anatase-type TiO2 containing 1 interstitial H and 1 Ti-site Er for every 8 formula units, space group Cm, lowest-energy configuration sampled, fully relaxed at zero pressure; r2SCAN+rVV10 (remark: not checked against measurements; 4f levels left out); oxygen character of the valence-band-edge states 0.96; normalised weight w_Ti at the conduction band edge 0.97